{"formula": "BN adsorbed on Al-terminated Al3Ta(110)", "xc": "rev-vdW-DF2", "nearest surface Ta distance from adsorbate B [Å]": 2.18, "nearest surface Al distance from adsorbate B [Å]": 2.22, "nearest surface Al distance from adsorbate N [Å]": 1.96, "B–N bond length in the adsorbate [Å]": 1.35}